DFT results

Task: estimate the hybrid DFT (HSE06) result for the Mg-vacancy pair (Mg_Zn–V_O) in wurtzite ZnO (space group P6_3mc, #186) (spin state with total moment 0 μB for defect charge +2 and 1 μB for defect charge +1) (remark: one charge is never the lowest (negative U); the pair isn't bound at some charges; such values missed their lab check).
Answer: lattice relaxation energy in charge state +2, starting from the relaxed structure of charge state +1 1.35 eV, HR factor, q = +2, starting at the q = +1 geometry 67, effective phonon frequency ħΩ for charge state +2 in the +2/+1 configuration coordinate diagram 18 meV, effective phonon frequency ħΩ for charge state +1 in the +2/+1 configuration coordinate diagram 16 meV and photoluminescence linewidth at 0 K for recombination of a valence-band hole with the defect in charge state +1 0.42 eV

Q: What does HISS give for the F-H pair (F_N–H_i) in wurtzite GaN (spin state with total moment 0 μB for defect charge +3 and 1 μB for defect charge +2) (remark: one charge is never the lowest (negative U); the pair isn't bound at some charges; such values missed their lab check)?
A: The lattice relaxation energy in charge state +3, starting from the relaxed structure of charge state +2 is 1.37 eV.

Q: What does HISS give for Mg on Si's site next to P on Si's site in α-quartz SiO2 (space group P3221) (net spin 1 μB at charge 0 and 0 μB at charge -1) (remark: such values missed their lab check)?
A: The lattice relaxation energy in charge state 0, starting from the relaxed structure of charge state -1 is 1.33 eV, the HR factor, q = 0, starting at the q = -1 geometry is 32, the effective phonon frequency ħΩ for charge state 0 in the 0/-1 configuration coordinate diagram is 35 meV, the lattice relaxation energy in charge state -1, starting from the relaxed structure of charge state 0 is 1.69 eV, the HR factor, q = -1, starting at the q = 0 geometry is 35 and the effective phonon frequency ħΩ for charge state -1 in the 0/-1 configuration coordinate diagram is 42 meV.

Task: estimate the DFT (r2SCAN) result for the N-vacancy pair (N_O–V_O) in α-Al2O3 (space group R-3c, #167) (total spin moment of 0 μB in the +3 charge state and 1 μB in the +2 charge state, with a metastable structure in the +3 charge state) (remark: one charge would lose its carrier to a band; from an extrapolated curve; such values missed their lab check).
Answer: lattice relaxation energy in charge state +3, starting from the relaxed structure of charge state +2 1.44 eV

Task: estimate the HISS result for As on O's site in bixbyite In2O3 (space group Ia-3) (net spin 1 μB at charge +4 and 0 μB at charge +3) (remark: it has rearranged away from the named sites; one charge is never the lowest (negative U); such values missed their lab check).
Answer: lattice relaxation energy in charge state +4, starting from the relaxed structure of charge state +3 1.04 eV, HR factor, q = +4, starting at the q = +3 geometry 47, effective phonon frequency ħΩ for charge state +4 in the +4/+3 configuration coordinate diagram 18 meV, lattice relaxation energy in charge state +3, starting from the relaxed structure of charge state +4 1.13 eV, HR factor, q = +3, starting at the q = +4 geometry 46 and effective phonon frequency ħΩ for charge state +3 in the +4/+3 configuration coordinate diagram 21 meV

Task: estimate the hybrid DFT (HSE06) result for a substitutional Pt atom (Pt_C) in cubic diamond (C) (spin state with total moment 1 μB for defect charge +1 and 0 μB for defect charge 0) (remark: the spin is unsure; such values missed their lab check).
Answer: lattice relaxation energy in charge state +1, starting from the relaxed structure of charge state 0 0.34 eV, HR factor, q = +1, starting at the q = 0 geometry 16, effective phonon frequency ħΩ for charge state +1 in the +1/0 configuration coordinate diagram 21 meV, lattice relaxation energy in charge state 0, starting from the relaxed structure of charge state +1 0.32 eV, HR factor, q = 0, starting at the q = +1 geometry 11 and effective phonon frequency ħΩ for charge state 0 in the +1/0 configuration coordinate diagram 29 meV

Task: estimate the hybrid DFT (HSE06) result for a Ni-on-Ge substitution (Ni_Ge) in zinc-blende GeSi (remark: unreliable, as a larger cell changes the relaxation energy greatly; this method missed its lab check on levels).
Answer: lattice reorganization energy λ (e⁻ capture, initial q = 0) 0.20 eV

Q: What does DD-r²SCAN give for a Sb-on-N substitution (Sb_N) in wurtzite AlN (space group P6_3mc, #186) (spin state with total moment 0 μB for defect charge +6 and 1 μB for defect charge +5) (remark: one charge is never the lowest (negative U); an unsure charge correction; such values missed their lab check)?
A: The lattice relaxation energy in charge state +6, starting from the relaxed structure of charge state +5 is 1.12 eV, the HR factor, q = +6, starting at the q = +5 geometry is 31, the effective phonon frequency ħΩ for charge state +6 in the +6/+5 configuration coordinate diagram is 31 meV, the lattice relaxation energy in charge state +5, starting from the relaxed structure of charge state +6 is 1.17 eV, the HR factor, q = +5, starting at the q = +6 geometry is 34 and the effective phonon frequency ħΩ for charge state +5 in the +6/+5 configuration coordinate diagram is 30 meV.

Q: What does DD-r²SCAN give for the Hf-vacancy pair (Hf_Si–V_N) in beta-Si3N4 (N site, CN = 3 (Si), d_avg = 1.73 Å, M = 0 μB (q = -1), 1 μB (q = -2), metastable at q = -2) (remark: such values missed their lab check)?
A: The lattice relaxation energy in charge state -1, starting from the relaxed structure of charge state -2 is 0.70 eV, the HR factor, q = -1, starting at the q = -2 geometry is 13, the effective phonon frequency ħΩ for charge state -1 in the -1/-2 configuration coordinate diagram is 45 meV, the lattice relaxation energy in charge state -2, starting from the relaxed structure of charge state -1 is 0.68 eV, the HR factor, q = -2, starting at the q = -1 geometry is 12 and the effective phonon frequency ħΩ for charge state -2 in the -1/-2 configuration coordinate diagram is 45 meV.

Q: What does DD-r²SCAN give for the N-H pair (N_O–H_i) in monoclinic Ga2O3 (O site, CN = 3 (Ga), d_avg = 1.87 Å, M = 1 μB (q = +1), 0 μB (q = 0), metastable at q = 0) (remark: one charge is never the lowest (negative U); such values missed their lab check)?
A: The lattice relaxation energy in charge state +1, starting from the relaxed structure of charge state 0 is 1.15 eV, the HR factor, q = +1, starting at the q = 0 geometry is 24, the effective phonon frequency ħΩ for charge state +1 in the +1/0 configuration coordinate diagram is 42 meV, the lattice relaxation energy in charge state 0, starting from the relaxed structure of charge state +1 is 1.18 eV, the HR factor, q = 0, starting at the q = +1 geometry is 24 and the effective phonon frequency ħΩ for charge state 0 in the +1/0 configuration coordinate diagram is 44 meV.

Task: estimate the hybrid DFT (HSE06) result for Mn on Ti's site in tetragonal SrTiO3 (space group I4/mcm) (net spin 3 μB at charge 0 and 4 μB at charge -1) (remark: depends on the cell's size; may include a distortion of the host itself; such values missed their lab check).
Answer: lattice relaxation energy in charge state 0, starting from the relaxed structure of charge state -1 1.30 eV, HR factor, q = 0, starting at the q = -1 geometry 28, effective phonon frequency ħΩ for charge state 0 in the 0/-1 configuration coordinate diagram 41 meV, lattice relaxation energy in charge state -1, starting from the relaxed structure of charge state 0 1.43 eV, HR factor, q = -1, starting at the q = 0 geometry 29 and effective phonon frequency ħΩ for charge state -1 in the 0/-1 configuration coordinate diagram 44 meV

Task: estimate the hybrid DFT (HSE06) result for a Pb-on-Mg substitution (Pb_Mg) in rock-salt MgO (spin state with total moment 0 μB for defect charge +2 and 1 μB for defect charge +1) (remark: such values missed their lab check).
Answer: lattice relaxation energy in charge state +2, starting from the relaxed structure of charge state +1 1.40 eV, HR factor, q = +2, starting at the q = +1 geometry 17, effective phonon frequency ħΩ for charge state +2 in the +2/+1 configuration coordinate diagram 80 meV, lattice relaxation energy in charge state +1, starting from the relaxed structure of charge state +2 1.49 eV, HR factor, q = +1, starting at the q = +2 geometry 18 and effective phonon frequency ħΩ for charge state +1 in the +2/+1 configuration coordinate diagram 80 meV

Task: estimate the DFT (r2SCAN) result for the N-Zn pair (N_O–Zn_Ga) in monoclinic InGaZnO4 (indium gallium zinc oxide) (space group P2/m, #10) (cation-ordered structure, O site coordinated by 2 Ga + 2 Zn (mean distance 2.03 Å), total magnetic moment 1 μB for q = -1 and 0 μB for q = -2) (remark: the pair isn't bound at some charges; such values missed their lab check).
Answer: lattice relaxation energy in charge state -1, starting from the relaxed structure of charge state -2 0.83 eV, HR factor, q = -1, starting at the q = -2 geometry 37, effective phonon frequency ħΩ for charge state -1 in the -1/-2 configuration coordinate diagram 17 meV, lattice relaxation energy in charge state -2, starting from the relaxed structure of charge state -1 0.98 eV, HR factor, q = -2, starting at the q = -1 geometry 38 and effective phonon frequency ħΩ for charge state -2 in the -1/-2 configuration coordinate diagram 21 meV

Task: estimate the DFT (r2SCAN) result for the H-O pair (H_i–O_i) in 4H-SiC (total spin moment of 1 μB in the 0 charge state and 0 μB in the -1 charge state, with a metastable structure in the -1 charge state) (remark: one charge is never the lowest (negative U); one charge would lose its carrier to a band; from an extrapolated curve; such values missed their lab check).
Answer: lattice relaxation energy in charge state -1, starting from the relaxed structure of charge state 0 0.35 eV and HR factor, q = -1, starting at the q = 0 geometry 8.1

Q: What does DD-r²SCAN give for a Ge-on-Si substitution (Ge_Si) in sinoite (Si2N2O) (spin state with total moment 0 μB for defect charge 0 and 1 μB for defect charge -1) (remark: one charge is never the lowest (negative U); such values missed their lab check)?
A: The lattice relaxation energy in charge state 0, starting from the relaxed structure of charge state -1 is 2.45 eV, the HR factor, q = 0, starting at the q = -1 geometry is 63, the effective phonon frequency ħΩ for charge state 0 in the 0/-1 configuration coordinate diagram is 36 meV, the effective phonon frequency ħΩ for charge state -1 in the 0/-1 configuration coordinate diagram is 39 meV and the photoluminescence linewidth at 0 K for recombination of a valence-band hole with the defect in charge state -1 is 0.75 eV.

Task: estimate the HISS result for the In-Ni pair (In_Si–Ni_i) in diamond cubic Si (total spin moment of 1 μB in the 0 charge state and 0 μB in the -1 charge state, with a metastable structure in the -1 charge state) (remark: such values missed their lab check).
Answer: lattice relaxation energy in charge state 0, starting from the relaxed structure of charge state -1 0.11 eV, HR factor, q = 0, starting at the q = -1 geometry 5.1, effective phonon frequency ħΩ for charge state 0 in the 0/-1 configuration coordinate diagram 22 meV, lattice relaxation energy in charge state -1, starting from the relaxed structure of charge state 0 0.11 eV, HR factor, q = -1, starting at the q = 0 geometry 4.8 and effective phonon frequency ħΩ for charge state -1 in the 0/-1 configuration coordinate diagram 23 meV